Computed values

1. Cl loss from adsorbed SiH3Cl to give SiH3* and Cl* on the Co/Si termination of CoSi(100) after preadsorption of 3.4 CH2CHCH2/nm², 1.17 nm² surface supercell: harmonic transition-state theory on rev-vdW-DF2 (remark: this method missed its lab check on clean surfaces' barriers; the layer rearranges into a higher form than its reference, and a lower one may exist) log10 kb (s⁻¹ per site, unit coverages) at 300 °C 3.9, log10 of the reactive sticking probability at 300 °C, assuming no blocking by the layer -2.6
2. diamond (carbon), complex of a substitutional N atom and a substitutional B atom, charge -1, spin 1/2, about Cs symmetry, nucleus: C with 3 C at 1.48 Å, with the most spin: PBEsol on HSE06 geometries ¹³C Fermi contact term a 145 MHz, axial component b of the carbon-13 hyperfine tensor (A∥ = a + 2b) 51.7 MHz, Voronoi spin population of the atom 0.436 electrons
3. bixbyite indium(III) oxide, complex of a H interstitial and a substitutional Mo impurity at the In site, 6-fold O-coordinated In site, mean distance 2.19 Å, total magnetic moment 1 μB for q = +3 and 2 μB for q = +2: DFT (r2SCAN) (remark: the pair isn't bound at some charges; such values missed their lab check) E_rel (q = +3, from the q = +2 geometry) 0.89 eV, SHR in charge state +3, from the geometry of charge state +2 18, ħω_eff, charge state q = +3, along the +3/+2 configuration coordinate 43 meV, ħω_eff, charge state q = +2, along the +3/+2 configuration coordinate 41 meV
4. Ru (ruthenium metal) (P63/mmc, no. 194), (0001) cleavage through a layer of substitutional Co on Ru sites, 1 Co per 2 primitive in-plane unit cells (planar density 7.9 × 10¹⁴ cm⁻²), electrically neutral cell, fracture plane between layers initially 2.13 Å apart: DFT (r2SCAN) (remark: this method missed its lab check) segregation energy per Co atom from the bulk to the relaxed fracture surface (negative for an embrittler) -0.37 eV, change in relaxed work of separation ΔW_sep/W_sep,0 relative to the pure crystal -8.1 %
5. elementary step SiHF3* → SiHF2* + F* at the Si/Ti-terminated (0001) surface of Ti5Si3: optB88-vdW//rev-vdW-DF2 (remark: not checked against measurements; the program warned about an electronic state) reaction energy E_rxn, non-interacting separate adsorbates -1.13 eV
6. a single Ag adatom on Pt(111) under 1.5% of biaxial compression: r2SCAN+rVV10 (remark: the program warned about an electronic state) d_min(adatom–Pt) at the lowest-energy adsorption site 2.70 Å, height above the topmost atom of the clean surface at the most stable adsorption site 2.16 Å, Bader charge at the preferred adsorption site 0.35 e, abs(ms) of the adatom from Hirshfeld partitioning, lowest-energy adsorption site 0.00 μ_B, hcp−fcc hollow-site energy difference 0.037 eV
7. gaseous ScH(NMe2)2, name: bis(dimethylamido)hydridoscandium: binary-encounter-Bethe (BEB) theory on G0W0 levels//ωB97X-D3(BJ) (remark: not checked against measurements) Maxwellian electron-impact ionization rate coefficient at Te = 2 eV 1e-15 m³/s, Maxwellian electron-impact ionization rate coefficient at Te = 3 eV 6.6e-15 m³/s, Maxwellian electron-impact ionization rate coefficient at Te = 5 eV 3.6e-14 m³/s, Maxwellian electron-impact ionization rate coefficient at Te = 10 eV 1.7e-13 m³/s
8. the reaction SiH2Br* → SiHBr* + H* on Sc/Si-terminated ScSi(010) (axes c < a < b): optB88-vdW//rev-vdW-DF2 (remark: the same calculation in rev-vdW-DF2 missed its lab check; a bond is so stretched that an adsorbate may be little more than its pieces; the saddle has no imaginary mode on a rigid slab; the top lies below the separated reactants or products) activation energy (Ea) relative to the adsorbed reactant state 0.63 eV
9. wurtzite aluminum nitride, complex of a substitutional Ge impurity at the Al site and a substitutional Ge impurity at the Al site, charge +1, spin 1/2, about Cs symmetry, nucleus: Al with 4 N at 1.88 to 1.90 Å, 3.16 Å from the atom with the most spin, mean of 2 alike: r2SCAN on HSE06 geometries (remark: this charge is never the stable one) ²⁷Al nuclear quadrupole coupling constant (NQCC) -2.14 MHz, Voronoi spin population of the atom 0.008 electrons
10. hexagonal lanthana (P-3m1, no. 164), substitutional C impurity at the La site, spin-polarized, total moment 1 μB at charge state +2 and 0 μB at charge state +1: hybrid DFT (HSE06) (remark: the same atoms are lower as another defect; the host also self-traps holes; from an extrapolated curve; such barriers missed their lab check, and real ones can be far lower) classical hole capture barrier at charge +1 from the configuration coordinate diagram 0.06 eV, nonradiative hole capture barrier in the Marcus approximation, charge state +1 before capture 0.08 eV
11. a-In-Ga-O (cation ratio In:Ga = 1:2), In atom (bonded to 5 O and 1 H; to 6 O without the defect; 2.00 Å from the defect) at an O vacancy with one H 2.7 Å away (charge -1; as H on metal; the missing O was bonded to 1 In and 2 Ga; the metals nearest to the vacant site are Ga at 0.8 Å, In at 2.3 Å, Ga at 2.8 Å, Ga at 3.2 Å and Ga at 3.5 Å): DFT (r2SCAN) (remark: such values missed their lab check, which had only other elements; a learned potential made the glass; metals trap two of the electrons, and in HSE06 such forms are almost never as stable as charge +1; the sign means little, as η is near 1) ¹¹⁵In NQCC (C_Q) -116 MHz, asymmetry parameter η of the electric field gradient tensor 0.97
12. 4H-silicon carbide, complex of a substitutional Ti impurity at the Si site and a substitutional Cl impurity at the C site, 4H polytype, charge 0, spin 1/2, on the quasi-cubic site of C and the quasi-cubic site of Si, about Cs symmetry, nucleus: Si with 3 C at 1.82 to 1.84 Å and 1 Cl at 2.24 Å, 3.84 Å from the atom with the most spin, mean of 2 alike: r2SCAN on HSE06 geometries (remark: the ground state is unsure) Voronoi spin population of the atom 0.014 electrons
13. gaseous InMe(OSiH3), name: methyl(siloxo)indium: G0W0@ωB97X-D3(BJ)//ωB97X-D3(BJ) (remark: not checked against measurements) ionisation energy of occupied level 1, counted from the highest, degenerate levels grouped 8.0 eV, ionisation energy of occupied level 2, counted from the highest, degenerate levels grouped 10.4 eV, ionisation energy of occupied level 3, counted from the highest, degenerate levels grouped 10.6 eV, ionisation energy of occupied level 4, counted from the highest, degenerate levels grouped 10.8 eV, ionisation energy of occupied level 5, counted from the highest, degenerate levels grouped 11.0 eV, ionisation energy of occupied level 6, counted from the highest, degenerate levels grouped 11.6 eV
14. reaction Rh(C2H4)2(acac)* + H* → Rh(C2H4)2* + Hacac* on Rh(100), Hacac: acetylacetone (enol), acac: acetylacetonate: r2SCAN+rVV10//rev-vdW-DF2 (remark: this method puts whole depositions too far uphill) reaction energy E_rxn, non-interacting separate adsorbates -0.72 eV
15. amorphous Ga-Zn oxide (Ga:Zn = 5:1), Ga atom (bonded to 4 O; 3.79 Å from the defect) at interstitial H (charge -1; as H on metal; nearest metals Ga at 1.6 Å, Ga at 2.7 Å, Ga at 3.2 Å, Ga at 3.2 Å and Zn at 3.4 Å): DFT (r2SCAN) (remark: not checked against measurements; a learned potential made the glass; usually not the lowest form at this charge; includes a lasting rearrangement of the glass; without the cell's charged background, about 0.2 eV higher per unit of positive charge; with the core hole its sign may differ) Ga 1s binding energy shift in the initial-state approximation, relative to the Ga mean in the pristine film 0.03 eV, defect-induced initial-state shift in the Ga 1s binding energy of the same atom -0.24 eV
16. amorphous InGaZnO4, reaction Ga-O + HCl → Ga-Cl + H-O of one molecule with one Ga-O bond, at one 1.84 Å bond picked as typical, with the attacked Ga bonded to 4 O, and the leaving O to 2 Ga and 1 Zn at angles of 115° and 122° to the bond, before the molecule comes: r2SCAN+rVV10 (remark: a learned potential made the glass) attacked-Ga Bader charge 1.90 e, Bader charge on the leaving O atom -1.29 e
17. bare m-HfO2(-111) surface, C atom (bonded to 2 O and C, and to O of the surface) of intact adsorbed CF3COOH, θ = 0.76 nm⁻²: HSE06 ΔSCF on r2SCAN+rVV10 geometries (remark: its lab check passed, but had no case like this; at best metastable, as a reacted form is lower; a bond of the surface opens) EB(C 1s) (adsorbate-free surface E_vac = 0, calibrated to one experimental line) 295.03 eV
18. AlN:Y (8.33 cat%), layered hexagonal structure with the layers fixed flat, film constrained in plane to the (0001) net of the wurtzite phase, equibiaxial strain +3%, alloy modeled by one Al44Y4N48 SQS: r2SCAN+rVV10 mean Bader charge on Al atoms 2.52 e, mean Bader charge on Y atoms 1.94 e, mean Bader charge on N atoms -2.47 e
19. P on W's site in free-standing monolayer 2H-WSe2: hybrid DFT (HSE06) (remark: not checked against measurements) formation energy when neutral (from black P and bcc W) 4.65 eV
20. the first transition state in the aqueous cleavage of the Si-O bond of Si(OH)3-OB(OH)3⁻ (a cluster model of borosilicate glass) by F⁻ with NH4⁺, 3 further explicit waters, etchant at 1 mol/L, its parts already together, associative path; at this point: Si-F forms: B3LYP-D4/C-PCM distance between the central Si and the leaving O 1.622 Å, modulus of the imaginary frequency ωi 152 cm⁻¹, length of the forming Si–F bond 2.085 Å, angle between the forming bond and the leaving-group bond 87 deg
21. zincblende boron phosphide, C interstitial, N_defect = 1E+20 cm-3, zero defect charge: HSE06 (partly with r2SCAN force constants) + T-matrix and Boltzmann transport (remark: the same calculation in r2SCAN missed its lab check; from a small supercell, whose images affect the defect strongly) average phonon-defect scattering rate at 1.5 THz 0.76 ns⁻¹, average phonon-defect scattering rate at 2 THz 2.9 ns⁻¹, average phonon-defect scattering rate at 3 THz 29 ns⁻¹, average phonon-defect scattering rate at 4 THz 230 ns⁻¹, average phonon-defect scattering rate at 6 THz 190 ns⁻¹, average phonon-defect scattering rate at 8 THz 130 ns⁻¹
22. amorphous 10:1:1 indium-gallium-zinc oxide, O atom (bonded to 4 In; 3.02 Å from the defect) at interstitial H (charge -1; as a hydroxyl; nearest metals In at 2.6 Å, In at 2.6 Å, In at 2.7 Å, In at 2.8 Å and In at 3.1 Å): DFT (r2SCAN) (remark: not checked against measurements; a learned potential made the glass; it may ionize in a larger cell; metals trap two of the electrons, and in HSE06 such forms are almost never as stable as charge +1; without the cell's charged background, about 0.2 eV higher per unit of positive charge; with the core hole its sign may differ) O 1s binding energy shift in the initial-state approximation, relative to the O mean in the pristine film 0.14 eV, defect-induced initial-state shift in the O 1s binding energy of the same atom 0.13 eV
23. amorphous Nb2O5, reaction Nb-O + CH3OH → Nb-OCH3 + H-O of one molecule with one Nb-O bond, at one 2.05 Å bond picked as typical, with the attacked Nb bonded to 7 O, and the leaving O to 2 Nb at an angle of 110° to the bond: rev-vdW-DF2 on r2SCAN+rVV10 geometries (remark: barely checked against measurements; a learned potential made the glass; other bonds change too; probably about 0.2 eV too low, to judge by coupled cluster on molecules; the search is unsure in glasses with a metal; the attacked bond doesn't fully break) saddle-point energy (isolated molecule + pristine glass taken as zero) 0.90 eV
24. HfO2-covered Si(001), Hf atom (bonded to 5 O at 2.02 to 2.18 Å; 2.1 Å from the defect's centre; 2.5 Å into the amorphous HfO2 from the interface) at an O vacancy (charge 0; 2.7 Å into the amorphous HfO2 from the interface) in a stack: HSE06 ΔSCF (remark: atoms' shifts narrowly missed their lab check; one small model of the interface; the frozen core made Hf's shifts 21% too large in test molecules) Hf 4f core-level shift relative to the same atom in the defect-free structure -0.51 eV
25. bixbyite yttria, complex of a substitutional Al impurity at the Y site and a substitutional Al impurity at the Y site, charge 0, C1 symmetry, local vibrational mode: the 3rd highest of 3, mostly of atoms other than the defect's Al and Al: HSE06 at r2SCAN's lattice (remark: its lab check passed, but had no case like this; the structure may be metastable in r2SCAN; may lie within the host's longitudinal optical band) harmonic frequency 635 cm⁻¹
26. the reaction MoCp2Cl2* + H* → MoCpCl2* + CpH* on Mo(110) precovered with 11.4 H per nm², 1.75 nm² cell: r2SCAN+rVV10//rev-vdW-DF2 (remark: the same calculation in rev-vdW-DF2 missed its lab check on clean surfaces' barriers; an adsorbed state may be short-lived; only an estimate, as no saddle converged) ETS − EIS, with the reactants adsorbed separately as the initial state 0.97 eV
27. the gas-phase protolysis WF6 + HBr → WBrF5 + HF: transition-state theory with Eckart tunneling on PW6B95-D3(BJ)//ωB97X-D3(BJ) (remark: the same calculation in ωB97M-V missed its lab check on rates; part of the path wasn't followed, so the barrier may be higher) log10 of the high-pressure-limit rate constant (cm³ molecule⁻¹ s⁻¹) at 100 °C -27.9, log10 of the high-pressure-limit rate constant (cm³ molecule⁻¹ s⁻¹) at 200 °C -24.7, log10 of the high-pressure-limit rate constant (cm³ molecule⁻¹ s⁻¹) at 300 °C -22.5, log10 of the high-pressure-limit rate constant (cm³ molecule⁻¹ s⁻¹) at 400 °C -21.0
28. polar o-phase HfO2 (Pca21, No. 29) with anion-site fractions of 1.56% N and 1.56% F, tetragonal-phase-mediated homogeneous ferroelectric switching, Hf32O62NF supercell, zero external stress: DFT-PBEsol (remark: not checked against measurements) transition-state energy for polarization switching, relative to the initial polar state 80.4 meV per formula unit, end-point energy difference of the switching path (final minus initial) at fixed dopant arrangement 2.1 meV per formula unit, Ps along c (ΔP/2) 52.7 μC/cm²
29. (2×1)-reconstructed Si0.5Ge0.5(100) with each dimer atom capped by a single Cl, O atom (in O3Ru; bonded to Ru, and to 2 Si of the surface) of reacted RuO4 (split into O2Ru (on Ge and Si), O (on Ge and Si) and O (on Si)), θ = 0.82 nm⁻²: HSE06 ΔSCF on r2SCAN+rVV10 geometries (remark: its lab check passed, but had no case like this; one random arrangement of the alloy; other products may be lower) EB(O 1s) (adsorbate-free surface E_vac = 0, calibrated to one experimental line) 537.94 eV
30. β-Si3N4 (0001) facet functionalized with NH2 at 6.0/nm² and NH at 6.0/nm², surface N atom (bonded to 2 H and Si, and to Ti of the adsorbate; donating an H bond to N; level with the adsorbate-free surface's top heavy atom) beside intact adsorbed Ti(OMe)4, θ = 0.67 nm⁻²: r2SCAN ΔSCF on r2SCAN+rVV10 geometries (remark: its lab check passed, but had no case like this) EB(N 1s) (adsorbate-free surface E_vac = 0, calibrated to one experimental line) 402.34 eV, N 1s CLS relative to the substrate component 1.92 eV, N 1s XPS shift due to initial-state effects, measured from the substrate's own peak 1.24 eV, ΔBE_final(N 1s) vs. substrate peak 0.68 eV
31. Ti2N (dititanium nitride) (P42/mnm, no. 136), K impurity, chemical potentials bounded by the elemental phases or spontaneous vacancy formation, competing compounds not considered: PBEsol on r2SCAN geometries (remark: the same calculation in r2SCAN missed its lab check; this route is in doubt) equilibrium activation energy Q for diffusion via Ti vacancies in the Ti-rich limit, measured from its lowest-energy site 5.64 eV, equilibrium activation energy Q for diffusion via Ti vacancies in the N-rich limit, measured from its lowest-energy site 3.43 eV
32. rocksalt MgO with 2 Sc_Mg and 2 N_O per 16 f.u., lowest arrangement found, stress-free, space group Fmmm, pseudocubic axes a ≤ b ≤ c, single domain at 0 K and fixed strain: DFT (LDA) (remark: the same calculation in r2SCAN+rVV10 missed its lab check; r2SCAN+rVV10 misses the rise in permittivity seen in real (Be,Mg)O films) average static dielectric constant 11.9, εs along a 11.3, static permittivity εb 12.2, static dielectric constant along c 12.2